Computed values

crystal  case  theory  remark  result
oxidation of SiH₂(OH)-SiH₃ (a cluster analogue of silicon) at its Si-Si linkage by H₂O₂ plus HCl in aqueous media  stepwise oxidation mechanism, with 3 additional explicit waters, etchant as a preformed complex at 1 M  r²SCAN-D4/SMD//B3LYP-D4  this method missed its lab check  complexation free energy at 25 °C (reactant complex minus separated reactants) 14.0 kJ mol⁻¹; Gibbs energy of activation for TS1 measured from the separated reactants (Si-O formation and H transfer, 25 °C) 36.8 kJ mol⁻¹; ΔG for forming the first intermediate, an adduct, from the separate reactants at 25 °C 40.0 kJ mol⁻¹; ΔG(separated reactants → adduct Int2) at 25 °C 40.2 kJ mol⁻¹; Gibbs energy of the third transition state relative to the separated reactants (2 Si-O bonds form, Si-Si breaks, O-O breaks and H transfer, 25 °C) 49.8 kJ/mol; Gibbs free energy change from the separated reactants to the product complex at 25 °C -523.5 kJ mol⁻¹
Si-Ge bond oxidation in an aqueous medium with H₂O₂ as the oxidizing agent (SiGe represented by a Si(GeH₃)(OH)₂-GeH₃ cluster)  1 further explicit water, etchant at 1 mol/L, multistep oxidation  ωB97M-V/SMD//B3LYP-D4  this method missed its lab check  complexation free energy at 25 °C (reactant complex minus separated reactants) 23.7 kJ mol⁻¹; Gibbs energy change at 25 °C on going from the separated reactants to transition state 1 (Si-O formation accompanied by 2 H transfers) 105.4 kJ mol⁻¹; ΔG of the adduct intermediate with respect to the separate reactants at 25 °C 72.4 kJ mol⁻¹; ΔG(TS2) vs. separated reactants (Ge–O forming, Si–Ge and O–O breaking, H transfer, 25 °C) 87.9 kJ mol⁻¹; Gibbs free energy change from the separated reactants to the product complex at 25 °C -456.5 kJ mol⁻¹
Si–N bond cleavage in SiF₃-NHSi(CH₃)₃ (a cluster model of SiCN) by HF in aqueous solution  microsolvated by 3 extra waters, 1 mol/L etchant, associative route  ωB97M-V/SMD//B3LYP-D4  this method missed its lab check  complexation free energy at 25 °C (reactant complex minus separated reactants) 30.7 kJ mol⁻¹; Gibbs energy change at 25 °C on going from the separated reactants to transition state 1 (Si-F formation accompanied by 2 H transfers) 34.6 kJ mol⁻¹; ΔG for forming the first intermediate, an adduct, from the separate reactants at 25 °C 8.6 kJ mol⁻¹; ΔG(separated reactants → adduct Int2) at 25 °C -27.7 kJ mol⁻¹; free energy of the Si–O bond-forming transition state TS3 relative to the isolated reactants at 25 °C -16.9 kJ mol⁻¹; G(INT3, adduct) − G(separated reactants) at 25 °C -55.3 kJ mol⁻¹
Si-C bond cleavage of the Si(OH)₃-CH₂F cluster by the HF₂⁻ anion in aqueous solution (pristine or plasma-exposed low-k film model)  microsolvated by 3 extra waters, 1 mol/L etchant, associative route  ωB97M-V/C-PCM//B3LYP-D4  this method missed its lab check  complexation free energy at 25 °C (reactant complex minus separated reactants) 5.7 kJ mol⁻¹; Gibbs energy of activation for TS1 measured from the separated reactants (Si-F formation and H transfer, 25 °C) 39.9 kJ mol⁻¹; ΔG of the adduct intermediate with respect to the separate reactants at 25 °C 29.0 kJ mol⁻¹; Gibbs free energy of TS2 (Si–C bond cleavage with H transfer) relative to the separated reactants at 25 °C 136.7 kJ mol⁻¹; Gibbs free energy change from the separated reactants to the product complex at 25 °C -111.1 kJ mol⁻¹